Calculated properties

- CsAu₂Zn (R3̄m), wavelength: 633, thickness: 10: r2SCAN+rVV10 yellowness b* 5, chroma C* 5, share of sunlight that a flat surface absorbs 39 %, transmittance of daylight through a film 10 nm thick 63 %, width of the hyperbolic range of photon energy 0.95 eV, contrast of the reflectance between polarisations at 633 nm 63 points
- CaPd₂Al₂ (P4/nmm), wavelength: 633, thickness: 10: PBEsol yellowness b* 13, chroma C* 14, share of sunlight that a flat surface absorbs 25 %, transmittance of daylight through a film 10 nm thick 43 %, width of the hyperbolic range of photon energy 0.00 eV, contrast of the reflectance between polarisations at 633 nm 15 points
- 2H-NbS₂ (P6₃/mmc), wavelength: 633, thickness: 10: PBEsol yellowness b* -13, chroma C* 13, share of sunlight that a flat surface absorbs 67 %, transmittance of daylight through a film 10 nm thick 63 %, width of the hyperbolic range of photon energy 0.00 eV, contrast of the reflectance between polarisations at 633 nm 3 points
- cubic perovskite SrNbO₃, wavelength: 633, thickness: 10: PBE yellowness b* 24, chroma C* 73, share of sunlight that a flat surface absorbs 39 %, share of daylight that a film 10 nm thick passes 97 %, width of the hyperbolic range of photon energy 0.00 eV
- Li2Hg3 (P4/mbm), wavelength: 300, thickness: 10: PBEsol yellowness b* 2, chroma C* 4, share of sunlight that a flat surface absorbs 21 %, transmittance of daylight through a film 10 nm thick 28 %, width of the hyperbolic range of photon energy 0.00 eV, contrast of the reflectance between polarisations at 300 nm 5 points
- BaSr₂Cu₆Al₃ (P3̄m1), wavelength: 555, thickness: 10: PBEsol yellowness b* 22, chroma C* 23, share of sunlight that a flat surface absorbs 34 %, transmittance of daylight through a film 10 nm thick 52 %, width of the hyperbolic range of photon energy 0.00 eV, contrast of the reflectance between polarisations at 555 nm 39 points
- Sc4Zr4Pt7Cu (P-43m), wavelength: 633, thickness: 10: PBEsol yellowness b* 35, chroma C* 35, share of sunlight that a flat surface absorbs 38 %, transmittance of daylight through a film 10 nm thick 48 %, width of the hyperbolic range of photon energy 0.00 eV, contrast of the reflectance between polarisations at 633 nm 0 points
- BaMg3In2 (P6/mmm), wavelength: 250, thickness: 10: PBEsol yellowness b* -4, chroma C* 4, share of sunlight that a flat surface absorbs 31 %, transmittance of daylight through a film 10 nm thick 24 %, width of the hyperbolic range of photon energy 0.00 eV, contrast of the reflectance between polarisations at 250 nm 2 points